B2GP-PLYP-D3(BJ)//ωB97X-D3(BJ) predicts that the gas-phase dissociative electron attachment e⁻ + ZrEtCl → ZrCl + C2H5⁻ (remark: not checked against measurements; a ground state's spin is unsure) has a thermodynamic threshold energy at 0 K of 3.35 eV.
ωB97M-V//ωB97X-D3(BJ) predicts that electron-impact cracking of VO2 gas to VO⁺ + O + 2e⁻ (remark: not checked against measurements; unsure, as CCSD(T) disagrees) has a thermodynamic threshold energy at 0 K of 12.56 eV.